First-principles data

[r2SCAN+SOC] PdAu2In [P4/mmm], Hg substituting for Au, 1 in 16: electronic density of states near the Fermi level (within about 0.4 eV) = 0.393 states/eV per atom
[LDA] (101̄0) PdNiIn₃ surface [P3̄m1, No. 164], 15.4 Å film (remark: doubtful: it includes the strain energy of another functional's geometry): surface energy per unit area = 1.56 J/m²